According to HISS, the (110) surface of BeGeSb$_2$ (space group I$\bar{4}$2d, no. 122) (10.3-Å-thick slab) has an ionization potential (IP) of 5.19 eV. At the DFT (PBEsol) level, the (010) surface of SrAg2Te2 (space group C2/c) (8.8 Å film) shows an ionization potential (IP) of 3.89 eV. At the vdW-DF3-opt2 level, a (110) thin film of LaCN$_2$F (ca. 13 Å thick, in the ordered crystal's own setting) shows an ionization potential (IP) of 5.54 eV. At the hybrid DFT (HSE06) level, the (11$\bar{2}$0) surface of CsNaPH (space group P3m1, no. 156) (15.2-Å-thick slab) shows an ionization potential (IP) of 3.24 eV. At the HISS level, the (101) surface of K$_2$OsO$_2$Cl$_4$ (space group I4/mmm, no. 139) (16.3-Å-thick slab) shows an ionization potential (IP) of 7.90 eV. At the HISS level, a two-dimensional crystal of C$_3$NH$_5$Br (space group P$\bar{1}$, no. 2) (2-layer) shows an ionization potential (IP) of 7.95 eV. At the hybrid DFT (HSE06) level, the (010) surface of Cs$_2$NH$_5$ (space group Cm, no. 8) (6.6-Å-thick slab) shows an ionization potential (IP) of 3.98 eV. At the DFT (PBEsol) level, the (100) surface of BaSiTe$_3$ (space group P$\bar{1}$, no. 2) (5.6-Å-thick slab) shows an ionization potential (IP) of 4.70 eV.